Crystal  Space group  Functional  Remark  Energy relative to the composition-weighted average of InAlO3 and InGaO3 in their R3c forms [meV atom⁻¹]
In2AlGaO6  R3  RPBE  doubtful: it includes the strain energy of another functional's geometry  3.062